DFT results

PET-OMAD-S+D3(BJ) (machine-learned potential) gives Ca4Cd2As2BiSb (Cm) (remark: without LO-TO splitting) a highest optical phonon frequency at Γ of 235 cm-1.
PET-MAD-S 1.6 (machine-learned potential) predicts that Nb3Mo13 (Amm2) (remark: without LO-TO splitting) has a highest optical phonon frequency at Γ of 229 cm-1.
PBEsol gives Ba2NCl (R-3m) (remark: without LO-TO splitting) a highest optical phonon frequency at Γ of 360 cm-1.
PET-OMat-S (machine-learned potential) predicts that Cd3PCl3 (Pm) (remark: without LO-TO splitting) has a highest optical phonon frequency at Γ of 336 cm-1.
SevenNet-l3i5 (machine-learned potential) predicts that Ca8Hg6AlCd (Cmmm) (remark: without LO-TO splitting) has a highest optical phonon frequency at Γ of 187 cm-1.
PET-OMat-S (machine-learned potential) predicts that Co2HfZr2S8 (C2/m) (remark: without LO-TO splitting) has a highest optical phonon frequency at Γ of 381 cm-1.
PET-OMat-S (machine-learned potential) gives LaY2Co4Ga2 (C2/m) (remark: without LO-TO splitting) a highest optical phonon frequency at Γ of 260 cm-1.
MACE-MPA-0 (machine-learned potential) gives Cd3Hg3Se5Te (P3m1) (remark: without LO-TO splitting) a highest optical phonon frequency at Γ of 170 cm-1.
PET-OMat-S (machine-learned potential) gives PdSn5Sb4 (I4/mmm) (remark: without LO-TO splitting) a highest optical phonon frequency at Γ of 181 cm-1.
BLYP+D3(BJ) gives Cs4CdAs2 (R-3m) (remark: without LO-TO splitting) a highest optical phonon frequency at Γ of 243 cm-1.
PET-OMat-S (machine-learned potential) predicts that CoNi12Ag3 (P4/mmm) (remark: without LO-TO splitting) has a highest optical phonon frequency at Γ of 273 cm-1.
rVV10 predicts that C7H10O5 (P1) (under an applied pressure of 2 GPa) (remark: without LO-TO splitting) has a highest optical phonon frequency at Γ of 3090 cm-1.
PET-OMat-S (machine-learned potential) predicts that Ir2Co8NiRu (C2) (remark: without LO-TO splitting) has a highest optical phonon frequency at Γ of 256 cm-1.
PET-MAD-S 1.6 (machine-learned potential) predicts that ordered SnZnSe0.25S0.25Te1.5 (P-1) (remark: without LO-TO splitting) has a highest optical phonon frequency at Γ of 199 cm-1.
r2SCAN+D3(BJ) gives C4H10Se (P2_1) (under an applied pressure of 1 GPa) (remark: without LO-TO splitting) a highest optical phonon frequency at Γ of 3136 cm-1.
MACE-MPA-0 (machine-learned potential) gives Pd5Au (Cmmm) (remark: without LO-TO splitting) a highest optical phonon frequency at Γ of 185 cm-1.